Compound, Space group, Theory, ΔHf [eV per atom]
Zr3Mn6P5, "Pmmn, #59", DFT (r2SCAN), -0.85
TaNbVRu, "F-43m, #216", DFT (r2SCAN), -0.28
YMgPd2, "Fm-3m, #225", DFT (r2SCAN), -0.79
PdAg2, "C2/m, #12", DFT (r2SCAN), -0.07